Calculated properties

amorphous In-Ga-Zn oxide (In:Ga:Zn = 3:1:1), O atom (bonded to 2 In and 1 Ga; 3.75 Å from the defect) at interstitial H (charge -1; as a hydroxyl; nearest metals Ga at 2.5 Å, In at 2.6 Å, In at 2.7 Å, Zn at 2.8 Å and In at 2.8 Å) | HSE06 on r2SCAN geometries (remark: such values missed their lab check; a learned potential made the glass; it may ionize in a larger cell; metals trap two of the electrons, and in HSE06 such forms are almost never as stable as charge +1) | quadrupole coupling C_Q of ¹⁷O: 6.32 MHz
clean rutile TiO₂(110) surface, reaction Ti(Me2amd)* + H(Me2amd)(g) → Ti(Me2amd)2* + H* (on O) (Me2amd = N,N'-dimethylacetamidinate) at a top Ti atom (originally bonded to 5 O), surface area of 1.15 nm² per cell | r2SCAN+rVV10 (remark: not checked against measurements; a state may be metastable; crowded by its periodic images; sensitive to the slab's thickness) | reaction energy of the ligand's uptake: -0.33 eV